Calculations on Y4O4Te3 (Amm2) with r2SCAN shifted to the HSE06 gap yield a direct optical absorption onset E_onset at 10 μm⁻¹ of 1.68 eV and a theoretical maximum power conversion efficiency of a 0.5 μm thick solar cell from direct absorption of 17.8 %.
With r2SCAN shifted to the HSE06 gap + SOC, we obtain for F6Fr2LiSc (Fm-3m, cubic) a direct optical absorption onset E_onset at 10 μm⁻¹ of 8.98 eV, a direct-transition absorption coefficient α(589 nm) of 0.00 per μm and a theoretical maximum power conversion efficiency of a 0.5 μm thick solar cell from direct absorption of 0.0 %.
Calculations on Cl2Hg3Se2 (I213, cubic) with r2SCAN+rVV10 shifted to the HSE06 gap yield a direct optical absorption onset E_onset at 10 μm⁻¹ of 3.76 eV, a direct-transition absorption coefficient α(589 nm) of 0.00 per μm and a theoretical maximum power conversion efficiency of a 0.5 μm thick solar cell from direct absorption of 2.6 %.
Calculations on Fr2B12H12 (Fm-3) with r2SCAN shifted to the HSE06 gap yield a direct optical absorption onset E_onset at 10 μm⁻¹ of 7.32 eV, a direct-transition absorption coefficient α(589 nm) of 0.00 per μm and a theoretical maximum power conversion efficiency of a 0.5 μm thick solar cell from direct absorption of 0.0 %.